First-principles data

| formula | space group | system | theory | remark | energy of substitution [eV] |
|---|---|---|---|---|---|
| Ti4SnSiN2 | P-6m2 | C dopant on a N site, 1/8 substitution | PET-OMat-S (machine-learned potential) | - | 1.39 |
| Cu2MnSiSe4 | Pmn21 | Ga substituting for Si, 1 in 4 | HSE06 | doubtful: it includes the strain energy of another functional's geometry | 0.21 |
| intermetallic Sc3RuAl2 | P4/mmm | Fe dopant on a Ru site, 1/4 substitution | optB86b-vdW | doubtful: it includes the strain energy of another functional's geometry | 0.99 |
| niobium carbide Nb2C | P-3m1 | Zr dopant on a Nb site, 1/18 substitution | BLYP | doubtful: it includes the strain energy of another functional's geometry | -0.11 |
| double perovskite Ba2MgTeO6 | - | Sc dopant on a Ba site, 1/8 substitution | SevenNet-l3i5+D3(BJ) (machine-learned potential) | - | 0.88 |
| intermetallic Ba2Mg3In4Al | P-4m2 | Pb dopant on an In site (site 3 of 3), 1/16 substitution | optPBE-vdW | doubtful: it includes the strain energy of another functional's geometry | -0.08 |
| intermetallic V13W3 | Amm2 | Nb dopant on a W site (next to 12 V and 2 W), 1/6 substitution | r2SCAN | - | 0.45 |
| intermetallic Ca3Cu3Zn8 | C2/m | Ni dopant on a Zn site (5-fold site), 1/16 substitution | PBEsol | - | 0.28 |